First-principles data

RPBE predicts that Mn migration along the fcc Ir Σ11 (113)[1-10] symmetric tilt GB (remark: the same calculation in r2SCAN missed its lab check) has an activation energy for migration of the Mn–vacancy pair on Ir sites along [1-10] of 1.20 eV and an activation energy for migration of the Mn–vacancy pair on Ir sites along [33-2] of 2.26 eV.